{"formula": "NpNBr", "sg": "R3̄m", "xc": "r2SCAN+rVV10", "abs(m_spin) on Np (SOC) [μ_B]": 2.34}